F diffusion along the coincidence interface of Cu(111) with N-terminated WC-type TaN(0001), matched at 4:3 surface cells, rotated by 30°, TaN strained by -0.6% and -0.6%; r2SCAN (remark: this method missed its lab check; an idealized interface; some host atoms leave their sites in the lowest form); ΔE(F_i) relative to the most stable F state there 1.39 eV
SiHI2 adsorbed on Si-terminated tetragonal MoSi2(112) precovered with 8.1 Cl per nm², 1.24 nm² cell; r²SCAN+rVV10//rev-vdW-DF2 (remark: the same calculation in rev-vdW-DF2 missed its lab check on clean surfaces; the surface itself rearranges; the layer rearranges into a higher form than its reference, and a lower one may exist; an adsorbed state may be short-lived; the layer has a lower arrangement that the search missed; may include a further rebuilding of the surface); adsorption energy difference from the bare surface (positive if weaker) 1.85 eV
Al₂O₃ film on the GaN(0001) substrate, N atom (bonded to 3 Ga at 1.84 Å; 2.3 Å from the defect's centre; 6.4 Å into the GaN from the interface at the N face (000-1) of GaN) at a Ga vacancy (charge -3; 4.2 Å into the GaN from the interface at the N face (000-1) of GaN) in a stack; r²SCAN ΔSCF on HSE06 geometries (remark: atoms' shifts narrowly missed their lab check; one small model of the interface; the glass has partly ordered); N 1s binding energy shift with respect to the same atom without the defect -2.40 eV
α-cristobalite SiO2(101) with 4.9 single silanols per nm², band of the O-H stretch of hydrogen-bonded OH bonded to Ge (one mode per cell) at the reacting site after the step Ge-O-H* + HfCl4 → Ge-O-HfCl3* + HCl (earlier: GeCl4 binds at O-H and loses Cl as HCl, then H2O replaces the grafted group's Cl with OH, releasing HCl (three times)), 1.6 nm² cell; r²SCAN+rVV10 (remark: such values missed their lab check in r2SCAN+rVV10; the product may have lower forms); wave number (harmonic) 3281 cm^-1; vibrational wavenumber in the harmonic approximation with hydrogen exchanged for deuterium 2393 cm^-1
N vacancy–Cl complex in the interface region of SiO₂ on Si₃N₄, at a depth of 1.1 Å in amorphous SiO₂ from interface 1; TASK (remark: one site in one model; the same calculation in HSE06 missed its lab check); ε(+2/0) − E_VBM, a-Si₃N₄ 1.69 eV
titanium aluminum nitride (TiAlN₂) (I4₁/amd), bound S–vacancy pair, with the vacancy on the Al site,, CN = 2 (N) around S, one Ti moved to an Al site, incl. vacancy formation, μ(S) from H₂S with H₂ released, μ(Al) from pure Al; RPBE on rescaled r²SCAN geometries (remark: not checked against measurements); dissolution energy neglecting zero-point vibrations 5.88 eV; solution energy including r2SCAN zero-point energy 5.82 eV
GaInSSe₂ monolayer (α-In₂Se₃ type, Se-Ga-S-In-Se bottom to top), relaxed from a polar seed structure with metal-anion tetrahedra below and octahedra above; PBEsol (remark: not checked against measurements); valence band maximum with respect to the top-surface vacuum level -6.124 eV; CBM energy referenced to the top-surface vacuum level -5.641 eV
ferroelectric orthorhombic hafnia, C(O)-Si(Hf), charge -1, spin 1/2, on the O site with 4 Hf at a mean 2.18 Å, about C1 symmetry, nucleus: O with 4 Hf at 2.11 to 2.29 Å, 2.75 Å from the atom with the most spin; r²SCAN on HSE06 geometries (remark: this charge is never the stable one; the electron may be partly the host's own; in a test radical the isotropic part was over 25% off the all-electron value); isotropic ¹⁷O HFCC -15.0 MHz; ¹⁷O anisotropic hfi parameter (A∥ − a)/2 -4.88 MHz